Computed values

compound  symmetry  case  functional  remark  min. optical phonon freq. at Γ (imag. as negative) [1/cm]
tetragonal HfMoRhZr  P4mm, tetragonal  9 GPa  PBEsol  doubtful: differences from other cells or methods may come from unequal k-meshes, smearings or other settings  103.6